Simulation summary

When the reaction Al(dmap)I2* → AlI2* + dmap* on Al-terminated θ-CuAl2(001) (dmap: 1-dimethylamino-2-propoxide) is calculated with rev-vdW-DF2 (remark: this method puts whole depositions too far uphill), the reaction energy (each species adsorbed separately) is 0.15 eV. When breakdown of COOH already adsorbed on rhodium (211) into CO* and OH* is calculated with optB88-vdW//rev-vdW-DF2 (remark: not checked against measurements), the reaction energy (each species adsorbed separately) is -0.99 eV. When the etch step H(g) → H (on its neighbour Si), with the surface's Si-Si parted (the first reaction of H• near the Ge-Si back bond of (*Si)2(*SiH)GeH; Ge in place of the reacting Si atom) on Si(100)-(2×1), with one H on each dimer atom (1.18 nm² cell) is calculated with HSE06-D3(BJ)//r2SCAN+rVV10 with a ωB97M-V cluster correction (remark: not checked against measurements), the reaction energy (from the separated reactants to the product) is -0.97 eV. When CHCHCHCHCH* + O* -> CHCHCCHCH* + OH* on Mo (110) is calculated with rev-vdW-DF2 (remark: not checked against measurements), the reaction energy (each species adsorbed separately) is 0.68 eV.